First-principles data

1. orthorhombic TiAsTe in Immm, no. 71: r2SCAN+rVV10 energy of formation -0.79 eV/atom